Computed values

compound & space group & system & theory & remark & highest-frequency Γ mode without LO–TO splitting [cm⁻¹] \\
\hline
monoclinic ZnAsS₃ & C2/m & on the lattice of ZnPS3 & HSE06+D3(BJ) & without LO-TO splitting & 468 \\
trigonal Y₂O₂Se & P-3m1 & -1% uniaxial strain along [11-20] & r2SCAN & without LO-TO splitting & 465 \\
tetragonal SbSeO & I4/mmm & - & r2SCAN & without LO-TO splitting & 383 \\
rhombohedral ordered MgSe₀.₅Te₀.₅ & R-3m & - & PET-MAD-S 1.6 (machine-learned potential) & without LO-TO splitting & 309 \\
trigonal Y₂CN₂O₂ & P-3m1 & - & r2SCAN & without LO-TO splitting & 2136 \\
trigonal Co₃NiCu₈ & P-3m1 & - & PBEsol & without LO-TO splitting & 283 \\
tetragonal ZnP₂ & - & -2.25% uniaxial strain along [001], other dimensions held & PBEsol & without LO-TO splitting & 485 \\
orthorhombic Ge₃SeTe₂ & Immm & - & PET-OMat-S (machine-learned potential) & without LO-TO splitting & 131 \\
Rb2CdZnP2 & P-6m2 & - & PBEsol & without LO-TO splitting & 323 \\
HfNi2Si2 & I4/mmm & - & r2SCAN & without LO-TO splitting & 516 \\
rhombohedral ordered Cs₀.₅Li₀.₅H & R3m & - & MACE-MPA-0 (machine-learned potential) & without LO-TO splitting & 833 \\
monoclinic Ga₂TeS₄ & C2/m & - & vdW-DF2 & without LO-TO splitting & 360 \\
tetragonal MgAl₂Se₄ & P-42m & - & rev-vdW-DF2 & without LO-TO splitting & 406 \\
hexagonal PbHOBr & P6₃mc & - & r2SCAN & without LO-TO splitting & 3713 \\
tetragonal MnSi₂ & P4/mmm & - & PBEsol & without LO-TO splitting & 485 \\
BaMgGa2Al & I-4m2 & - & r2SCAN & without LO-TO splitting & 240 \\
cubic YbPdCu₄ & F-43m & - & PBEsol & without LO-TO splitting & 311 \\
monoclinic InGaAl₂Sb₂As₂ & Cm & - & HSE06 & without LO-TO splitting & 340 \\
Ba3SiS4O & R3m & on the lattice of Ba3GeS4O & HSE06 & without LO-TO splitting & 892 \\
rhombohedral NaRhS₂ & R-3m & - & LDA & without LO-TO splitting & 332 \\
tetragonal TaVPd₂ & P4mm & - & PET-MAD-S 1.6 (machine-learned potential) & without LO-TO splitting & 253 \\
tetragonal Sc₄IrAu & P4/mmm & on the lattice of Ti4IrAu & PBEsol & without LO-TO splitting & 350 \\
tetragonal HfPd₂Ag & P4/mmm & - & r2SCAN & without LO-TO splitting & 186 \\
AgCd2InS4 & I-42m & at 6 GPa & LDA & without LO-TO splitting & 354 \\